Calculated properties

According to r²SCAN-L, MgLu3C [Pm-3m] has a formation energy of -0.32 eV/atom. At the r2SCAN meta-GGA level, La2Au3Ga [Pmm2] (fixed Sr2Au3Ga cell) shows a density of states within about 0.2 eV of the Fermi level of 0.638 states/eV per atom. According to PET-OMat-S (machine-learned potential), MgMnCo2 [P4/mmm] (-2.25% equibiaxial strain in (001)) has a volume of 12.3 Å³/atom. At the r²SCAN-L level, PdNiO2 [R-3m] (-0.5% equibiaxial strain in (0001)) shows a density of states within about 0.2 eV of the Fermi level of 0.603 states/eV per atom, a mean Fermi velocity of 3.002 10⁵ m/s, an energy relative to the unstrained cell of 0.650 meV/atom and a mean in-plane stress, positive in tension of -1.568 GPa. According to RS-DDH, Mg3Cd3Se2Te4 [P3m1] (ε_biax = +1% in the (0001) plane, all other strains zero) has a theoretical band gap of 1.95 eV. At the vdW-DF3-opt1 level, W3MoS4Te4 [P3m1] (-2% equibiaxial strain in (0001)) shows a theoretical band gap of 0.00 eV. According to PET-MAD-S 1.6 (machine-learned potential), Ti4RuPtSi4 [C2/m] has a bulk modulus of 161 GPa. At the HSE06 hybrid DFT level, ScInS2 [R3m] (-2.4% equibiaxial strain in (0001)) shows a volume of 21.9 Å³/atom. According to HSE06 hybrid DFT, ScSb3Ga4O12 [P2] has a volume of 13.1 Å³/atom. According to CHGNet 0.3.0+D3(BJ) (machine-learned potential), Ag5BrI4 [I4/mmm] (-2% biaxial strain in the (110) plane) has a volume of 26.4 Å³/atom. At the HSE06 hybrid DFT level, BaAl2Ge2O8 [P-3] (remark: doubtful: it includes the strain energy of another functional's geometry) shows a formation energy of -2.62 eV/atom. At the r2SCAN meta-GGA level, In2Al5As4P3 [R3m] (-1% biaxial strain in the (0001) plane) shows a static dielectric constant of 10.7.